DFT results

Compound	Space group	System	Functional	Remark	Result	lab value
Co9Cu	Amm2, orthorhombic	-	PBE	-	density of states within about 0.2 eV of the Fermi energy 0.790 states/eV per atom; spin polarization near the Fermi level -59.10 %; largest local spin magnetic moment μ_spin 1.691 Bohr magnetons	-
Sr2HfRuO6	P4/mmm, tetragonal	-2.4% biaxial strain parallel to (100), zero out-of-plane strain	PBE	-	average of the two in-plane principal stresses (tension taken as positive) -9.452 GPa	-
VNbO4	Cmmm, orthorhombic	-	r²SCAN	doubtful: it includes the strain energy of another functional's geometry	E_form -2.7 eV/atom	-
Ge2SbGaS5	P3m1, trigonal	-	MACE-MPA-0 (machine-learned potential)	doubtful: it includes the strain energy of another functional's geometry	E_form -0.3 eV/atom	-
ordered SnS0.5Se0.5	-	two-dimensional structure	AM05	-	average two-dimensional elastic modulus E2D 31.91 N/m	-
As2Se3	-	sheet, +2.4% uniaxial strain along a shortest lattice vector, other dimensions held	LDA	-	avg. NN distance rNN 2.507 Å; out-of-plane distance between the outermost atoms 5.569 Å; minimum distance from Se to its nearest neighbors 2.418 Å; d_max from Se to its first coordination shell 2.987 Å	-
Mn6GaBi	P-6m2	-	PBE	-	atomic volume 14 Å³ per atom	-
Ru3IrO8	C2/m, monoclinic	+1.5% biaxial strain parallel to (001), zero out-of-plane strain	r²SCAN	-	density of states within about 0.4 eV of the Fermi energy 0.500 states/eV per atom; elastic strain energy 9.114 meV per atom; average of the two in-plane principal stresses (tension taken as positive) 9.458 GPa	-
MgAg	R-3m	-1.5% biaxial strain in the (0001) plane	LDA	-	a 2.937 Å; length of lattice vector c 13.65 Å; mass density 6.455 g/cc; avg. NN distance rNN 2.838 Å; minimum distance from Ag to its nearest neighbors 2.838 Å; d_max from Ag to its first coordination shell 2.937 Å	unstrained MgAg (beta', Pm-3m): density 6.089 g/cm³ (single crystal, 150 K)
NiMn	P4/mmm, tetragonal	-	PBE	-	largest local spin magnetic moment μ_spin 2.659 Bohr magnetons	-
ordered Sn0.75Si0.25	P3m1, trigonal	-	PBEsol	-	E_form 0.1 eV/atom	-
CuAu-type In0.5Ga0.5As	-	-	MACE-MPA-0 (machine-learned potential)	-	atomic volume 27 Å³ per atom	-
Ge4N4OS	Cm, monoclinic	(001) biaxial strain, ε = -1%	LDA	-	calculated direct band gap 2.886 eV	-
dhcp Ag	-	(0001) biaxial strain, ε = -1.2%	PBEsol	doubtful	elastic strain energy 3.375 meV per atom	-
dolomite-type SrB2SnO6	R-3, rhombohedral	+3% biaxial strain parallel to (0001), zero out-of-plane strain	PBE	-	avg. NN distance rNN 1.596 Å; minimum distance from O to its nearest neighbors 1.399 Å; d_max from O to its first coordination shell 1.399 Å	-
Sc3Y2Al3N8	Cm	-2.4% biaxial strain in the (010) plane	PBE	-	atomic volume 11 Å³ per atom	-
Mn6AlBSb	P-6, hexagonal	-	PET-OMat-S (machine-learned potential)	-	bulk modulus B 105 GPa	-
Sn2S3Se	Pm	+1% biaxial strain in the (100) plane	LDA	doubtful	me* 0.31 m₀	-
Sr2AsH	P4/mmm, tetragonal	-3% biaxial strain parallel to (001), zero out-of-plane strain	PBE	doubtful	density of states within about 0.2 eV of the Fermi energy 0.034 states/eV per atom	-
Sc2Ge2Te5	P-3m1, trigonal	-	LDA	-	me* 0.58 m₀	-
MoSi2C3	P3m1, trigonal	-	PET-MAD-S 1.6 (machine-learned potential)	-	E_form 0.0 eV/atom	-
HfSi2O6	C222	+2% uniaxial strain along [010]	rSCAN	-	calculated direct band gap 5.593 eV	-
2H-SnS2	P-3m1, trigonal	(0001) biaxial strain, ε = -1.2%	GW (G₀W₀@PBE)	-	calculated band gap 2.2 eV	SnS2 (P-3m1): band gap 2.2 eV (n-type)
W2MoN3	Amm2, orthorhombic	(001) biaxial strain, ε = +2%	r²SCAN	-	density of states within about 0.2 eV of the Fermi energy 0.537 states/eV per atom; average of the two in-plane principal stresses (tension taken as positive) 14.85 GPa	-
CdIn2Se4	P-42m	-1.2% uniaxial strain along [100]	PBE+D3(BJ)	-	atomic volume 29 Å³ per atom	-
LiMnF3	R-3, rhombohedral	-1.5% biaxial strain parallel to (11-20), zero out-of-plane strain	PET-OMat-S (machine-learned potential)	-	elastic strain energy 2.133 meV per atom; average of the two in-plane principal stresses (tension taken as positive) -2.019 GPa	-
α-cristobalite-type CO2	-	P = 9 GPa	optB88-vdW	-	ΔH relative to P6222 -318.3 meV per atom	-
Sb2Se3	-	two-dimensional structure	PET-OMat-S (machine-learned potential)	-	average two-dimensional elastic modulus E2D 50.51 N/m	-
GaP	-	under uniaxial strain of -2% in the [110] direction	PBEsol	-	harmonic mean of the directional hole effective masses 0.218 m₀; elastic strain energy 3.594 meV per atom; σ_uniaxial (tensile > 0) -2.882 GPa	unstrained GaP (F-43m): hole mass 0.6 m_e (single value)
NaCuCl2	R-3m, rhombohedral	-	LDA	-	atomic volume 17 Å³ per atom	-
θ-TaN	-	under uniaxial strain of +2.4% in the [0001] direction	r²SCAN	-	wavenumber of the lowest-lying optical phonon at the Brillouin zone centre (negative if imaginary) 506.1 cm-1	-
Pt3PdGe2Si2	Pm, monoclinic	+1.5% biaxial strain parallel to (010), zero out-of-plane strain	revPBE	-	density of states within about 0.2 eV of the Fermi energy 0.278 states/eV per atom	-